- Si (Ia3̄, #206), +3.6% uniaxial strain along [001]: r²SCAN strain energy per atom 13.12 meV/atom, tension-positive uniaxial stress 6.375 GPa
- Pd₂Zn₃ (P3̄m1, #164), +3% biaxial strain in the (0001) plane: SevenNet-0 (machine-learned potential) strain energy per atom 14.36 meV/atom, average in-plane stress (tensile positive) 4.597 GPa
- 4H hexagonal Ag, -1% uniaxial strain along [11-20]: MEAM (force field) strain energy per atom 0.538 meV/atom, tension-positive uniaxial stress -1.053 GPa
- Rh₂RuAl₄ (R3m, #160), +2% biaxial strain in the (0001) plane: r2SCAN+rVV10 strain energy per atom 11.34 meV/atom, average in-plane stress (tensile positive) 6.001 GPa
- Cd₂InSbO₆ (R3, #146), +2.25% uniaxial strain along [0001]: GGA-PBEsol strain energy per atom 2.388 meV/atom, tension-positive uniaxial stress 2.935 GPa
- ordered Cs₀.₅Rb₀.₂₅K₀.₂₅CdP (C2/m, #12), -2% biaxial strain in the (010) plane: PET-OMat-S (machine-learned potential) strain energy per atom 4.523 meV/atom, average in-plane stress (tensile positive) -1.190 GPa
- V₃Co (Pm3̄n, #223), +2% biaxial strain in the (110) plane, other dimensions held: PET-OMat-S (machine-learned potential) strain energy per atom 13.91 meV/atom, average in-plane stress (tensile positive) 8.585 GPa
- SrCaMgPAs (Cmc21), +2.4% biaxial strain in the (100) plane: PET-OMAD-S+D3(BJ) (machine-learned potential) strain energy per atom 6.465 meV/atom, average in-plane stress (tensile positive) 1.752 GPa
- UCuP₂ (I4/mmm, #139), +4.5% biaxial strain in the (001) plane: PET-OMat-S (machine-learned potential) strain energy per atom 34.12 meV/atom, average in-plane stress (tensile positive) 6.601 GPa
- SnCd₃STe₃ (P3m1, #156), +1.6% biaxial strain in the (11-20) plane: MS0 strain energy per atom 1.912 meV/atom, average in-plane stress (tensile positive) 0.667 GPa
- ordered Cd₀.₈₇₅Zn₀.₁₂₅Se₀.₁₂₅Te₀.₈₇₅ (R3m, #160), +2% biaxial strain in the (0001) plane: MACE-MPA-0 (machine-learned potential) strain energy per atom 5.556 meV/atom, average in-plane stress (tensile positive) 1.241 GPa
- Sr₂CoB₂O₆ (C2/m, #12), -1.5% biaxial strain in the (001) plane: PET-OMat-S (machine-learned potential) strain energy per atom 4.167 meV/atom, average in-plane stress (tensile positive) -3.876 GPa
- BaCuZn₂ (Cmcm, #63), +3% biaxial strain in the (100) plane: GGA-PBEsol strain energy per atom 7.092 meV/atom, average in-plane stress (tensile positive) 1.619 GPa
- Cd₂Zn₄S₂TeSe₃ (Cm, #8), -2% uniaxial strain along [001]: Stillinger-Weber (force field) strain energy per atom 2.923 meV/atom, tension-positive uniaxial stress -1.893 GPa
- KSeO₄ (P1̄, #2), +1.5% uniaxial strain along [100]: r²SCAN strain energy per atom 0.066 meV/atom, tension-positive uniaxial stress 0.223 GPa
- C₃H₉ClSi (P2₁/m, #11), +2% biaxial strain in the (100) plane: r2SCAN+D3(BJ) strain energy per atom 0.397 meV/atom, average in-plane stress (tensile positive) 0.268 GPa
- NbP₂ (C2/m, #12), -3% biaxial strain in the (010) plane, other dimensions held: GGA-PBEsol strain energy per atom 43.77 meV/atom, average in-plane stress (tensile positive) -15.76 GPa
- HgO (P3₂21, #154), +2% uniaxial strain along [11-20]: r2SCAN+D3(BJ) strain energy per atom 0.730 meV/atom, tension-positive uniaxial stress 0.827 GPa
- TcPdO₄ (P2₁/c, #14), +3% biaxial strain in the (001) plane, other dimensions held: GGA-PBEsol (remark: doubtful: two programs disagree under PBEsol) strain energy per atom 20.34 meV/atom
- Fe₅Co₂Pd (I4̄m2, #119), +1.5% biaxial strain in the (001) plane, other dimensions held: EAM (force field) strain energy per atom 6.474 meV/atom, average in-plane stress (tensile positive) 5.651 GPa
- Sc4CSeS2 (P-1), +2.4% biaxial strain in the (001) plane, other dimensions held: PET-OMat-S (machine-learned potential) strain energy per atom 14.11 meV/atom, average in-plane stress (tensile positive) 5.157 GPa
- Cu4ScInAl2S4Se4 (C2), +1% biaxial strain in the (100) plane: r²SCAN strain energy per atom 1.339 meV/atom, average in-plane stress (tensile positive) 1.147 GPa
- ordered Ge₃Sn₀.₅Si₁.₅C₃ (Pm, #6), +2% biaxial strain in the (001) plane: HSE (remark: doubtful: two programs disagree under PBEsol) strain energy per atom 12.53 meV/atom
- LiLu₂NbO₆ (P2₁/c, #14), +0.8% biaxial strain in the (010) plane: SevenNet-l3i5 (machine-learned potential) strain energy per atom 0.707 meV/atom, average in-plane stress (tensile positive) 1.157 GPa
- Lu2Cr2C3 (C2/m), -0.8% biaxial strain in the (100) plane: PET-MAD-S 1.6 (machine-learned potential) strain energy per atom 1.095 meV/atom, average in-plane stress (tensile positive) -1.819 GPa
- K₂Ti₄O₉ (C2/m, #12), -2.4% uniaxial strain along [010]: r²SCAN strain energy per atom 4.432 meV/atom, tension-positive uniaxial stress -4.430 GPa
- ilmenite CdSnO₃ (R3̄, #148), +2.4% uniaxial strain along [1-100], other dimensions held: r2SCAN+D3(BJ)-ATM strain energy per atom 6.279 meV/atom, tension-positive uniaxial stress 6.366 GPa
- CoPdNi₄ (C2/m, #12), +3% uniaxial strain along [100], other dimensions held: EAM (force field) strain energy per atom 6.667 meV/atom, tension-positive uniaxial stress 5.828 GPa
- MgAu₂Ga (Fm3̄m, #225), +2.4% biaxial strain in the (001) plane: r²SCAN (remark: doubtful: the k-mesh, or the interpolation on it, may be too coarse) strain energy per atom -2.126 meV/atom, average in-plane stress (tensile positive) -0.209 GPa
- HfSnS₂Te₂ (Imma, #74), +1.2% biaxial strain in the (001) plane: PET-MAD-S 1.6 (machine-learned potential) strain energy per atom 1.486 meV/atom, average in-plane stress (tensile positive) 0.708 GPa
- NaFe₂Sb₂ (I4/mmm, #139), -0.8% uniaxial strain along [100]: PET-OMat-S (machine-learned potential) strain energy per atom 0.040 meV/atom, tension-positive uniaxial stress -0.051 GPa
- Fe₃Pd₃Mn₂ (Pmmm, #47), +0.8% biaxial strain in the (001) plane: PET-OMat-S (machine-learned potential) (remark: not the ground state) strain energy per atom 1.196 meV/atom, average in-plane stress (tensile positive) 1.662 GPa